Computed values

[r2SCAN ΔSCF on r2SCAN+rVV10 geometries] (0001)-oriented AlN with three-quarters of a monolayer of fluorine atoms, referenced to the topmost aluminum layer, surface Al atom (bonded to F and 3 N; 1.7 Å below the adsorbate-free surface's top heavy atom; one of 2 alike) beside reacted HBr (split into Br (on Al) and H (on F)), θ = 1.00 nm⁻² (remark: its lab check passed, but had no case like this; the slab has an unscreened polarization field; other products may be lower): relaxation contribution to the Al 2p3/2 chemical shift with respect to the substrate peak = 0.42 eV